| Formula | Case | Functional | Remark | Result |
|---|---|---|---|---|
| monoclinic (P21/c) HfO2 with Sn on 18.8% of the cation sites | stress-free, one quasi-random Hf26Sn6O64 cell | HSE06 on r2SCAN+rVV10 geometries | not checked against measurements | theoretical energy band gap (counting any defect levels) 4.96 eV |
| wurtzite Al₀.₇₅Sc₀.₂₅N with oxygen substituted on 6.25% of anion sites and a compensating cation-vacancy concentration of 2.08% of cation sites | stress-free, one quasi-random Al35Sc12N45O3 cell | HSE06 on r2SCAN+rVV10 geometries | this method missed its lab check | theoretical energy band gap (counting any defect levels) 4.62 eV |
| zb-AlN:Ca,Ti with Ca on 25% and Ti on 25% of cation sites | stress-free, one quasi-random Al24Ca12Ti12N48 cell | DFT-PBEsol | the same calculation in HSE06 missed its lab check | theoretical energy band gap (counting any defect levels) 0.99 eV |
| Gd/Ta co-substituted Pca2₁ HfO₂ (Gd on 12.5% of cation sites, Ta on 12.5% of cation sites) | stress-free, one quasi-random Hf24Gd4Ta4O64 cell, lowest unconstrained path found for polarization reversal in 32 formula units | HSE06 on r2SCAN+rVV10 geometries | 4f levels left out | theoretical energy band gap (at the transition state) 5.45 eV |
| perovskite SrTiO3 | (001) film clamped to the lattice of CaRuO3, space group I4cm | HSE06 on r2SCAN+rVV10 geometries | not checked against measurements | theoretical energy band gap 3.71 eV |
| zinc blende Al0.67Sc0.33N with Gd on 16.7% of the cation sites | stress-free, one quasi-random Al24Sc16Gd8N48 cell | DFT (LDA) | the same calculation in HSE06 missed its lab check; 4f levels left out | theoretical energy band gap (counting any defect levels) 2.31 eV |
| Hf₀.₅Zr₀.₅O₂ + 3.12 at.% Zn (cation basis), orthorhombic Pbca, antipolar, with 1.56% of O sites empty to balance the dopant charge | stress-free, one quasi-random Zr16Hf15ZnO63 cell | HSE06 on r2SCAN+rVV10 geometries | not checked against measurements | theoretical energy band gap (counting any defect levels) 5.30 eV |
| Ca-doped polar orthorhombic Hf₀.₅Zr₀.₅O₂ (Pca2₁) with Ca on 6.25% of cation sites and charge-compensating vacancies on 3.12% of O sites | stress-free, one quasi-random Hf15Zr15Ca2O62 cell, uniform polarization reversal with the polar and spacer layers swapping roles | HSE06 on r2SCAN+rVV10 geometries | - | theoretical energy band gap (at the transition state) 5.26 eV |